DFT results

compound & space group & theory & result \\
\hline
La3Bi2Te & P-3m1 & r2SCAN+rVV10 & E_form -1.5 eV atom⁻¹ \\
triclinic C15H8Br2N2 & P-1, #2 & r2SCAN + SOC & spin splitting ΔE_VB 0.00 meV; VB spin-splitting coefficient α 0.00 eV Å; conduction-band spin splitting 0.00 meV; SOC-induced spin-splitting parameter α (conduction band) 0.00 eV Å \\